Q: What does DFT-LDA give for YAlN2 [P4/mmm]?
A: The volume is 12 Å³ per atom.

Q: What does AM05 give for AgPbAs [P42/mmc] (at 1.5 GPa)?
A: The volume is 27 Å³ per atom.

Task: estimate the PET-OMat-S (machine-learned potential) result for W5Nb [Cmmm] (remark: without LO-TO splitting).
Answer: highest zone-center phonon frequency 224 cm⁻¹

Task: estimate the PBE+D3(BJ) result for NbMoS2Se2 [P3m1] (lattice fixed to that of TiMoS2Se2).
Answer: mean distance to the nearest neighbour 2.474 Å and mean distance from the Nb site to its 6 nearest neighbours 2.513 Å

Q: What does WC give for SrPbTi2O6 [P4/mmm] (-3% uniaxial deformation along [001], cell otherwise fixed) (remark: doubtful)?
A: The hole mass (harmonic mean over directions) is 1.592 m_e.

Task: estimate the PBEsol+U result for Zn2SeTe [P3m1].
Answer: bulk modulus 56 GPa

Task: estimate the SevenNet-l3i5 (machine-learned potential) result for WGeNi [I4mm].
Answer: volume 15 Å³ per atom

Task: estimate the DFT (PBEsol) result for VW3Si4 [Pmm2].
Answer: density of states within about 0.2 eV of the Fermi level 0.482 states/eV per atom